PBEsol gives Cs2LiGaCl6 in P4/mmm an a of 5.010 Å, a c-axis length of 10.38 Å, a volumetric mass density of 3.540 g/cm³, a mean distance to the closest neighbouring atom of 2.600 Å and an avg. distance from Ga to its 6 NNs of 2.408 Å. PBEsol predicts that CdAuMg2 in Fm-3m, #225 has a N(E) within ~0.2 eV of EF of 0.283 states/eV per atom and an average band velocity magnitude at EF of 12.86 10⁵ m/s. r2SCAN predicts that quaternary Heusler SnNiCoMn in F-43m, #216 has a N(E) within ~0.4 eV of EF of 0.290 states/eV per atom, a spin polarization P close to the Fermi level of 9.77 % and a highest spin magnetic moment among all atomic sites of 3.704 Bohr magnetons. PBE+D3(BJ) gives a neutral S vacancy in WSSe in R3m (36-atom cell, from the pure elements) a formation energy E_f of 3.5 eV. PBEsol gives Mo2Ti2CN in Imm2, #44 an atomic volume of 12 Å³/atom. RPBE predicts that HfCo2Si2 in I4/mmm, #139 has a N(E) within ~0.4 eV of EF of 0.533 states/eV per atom. LDA gives a Ga_Ge center in hafnium germanate in Cmmm, #65 (substitution level 1/4) an a of 6.478 Å, a b lattice parameter of 6.584 Å, a c-axis length of 3.042 Å, an average of the 6 shortest interatomic distances from the doping site of 1.999 Å and a relative variation of the volume per atom of 1.120 %. PBE predicts that Al substituting for Zn (site 4 of 4) in HgZn4Te5 in R3m (8.33% Al) has an a of 4.486 Å, a c-axis length of 54.06 Å, an average of the 4 shortest interatomic distances from the doping site of 2.706 Å and a relative variation of the volume per atom of 1.500 %.